formula	system	method	remark	result
bare Cu(111) versus methylated amorphous SiO2 (a model of SiOCH), with 2.8 Si-CH3 and 1.4 OH per nm²	initial uptake of RuO4 after the inhibitor 1,2,4-triazole (100 Pa; a layer with a one-molecule gap in each cell wherever it stays), precursor at 10 Pa	transition-state theory on rev-vdW-DF2//r2SCAN+rVV10 (no better than guessing on published processes)	this method missed its lab check on sticking probabilities; first steps on ideal surfaces, not a film's selectivity; one patch of a glass that a learned potential made; the slab may have a lower form; this approach missed its lab check on selectivity; uptake on Cu(111) may be too high; uptake on SiOCH may be too low	log10 of the uptake selectivity for Cu(111) over SiOCH (ratio of rates) at 150 °C 13.8; log10 of the uptake selectivity for Cu(111) over SiOCH (ratio of rates) at 250 °C 11.9; log10 of the uptake selectivity for Cu(111) over SiOCH (ratio of rates) at 350 °C 10.6
the first transition state in the aqueous oxidation of the Si-P bond of SiH2(OH)-PH2 (a cluster model of phosphorus-doped silicon) by HO2⁻	3 further explicit waters, etchant at 1 mol/L, multistep oxidation; at this point: Si-O forms	ωB97M-V/SMD//B3LYP-D4	-	Si-P WBO (bond to leaving group) 0.93; IAO partial charge of the central Si 1.01 e; IAO charge on the leaving P -0.19 e; bond order (Wiberg) of the nascent Si–O bond 0.13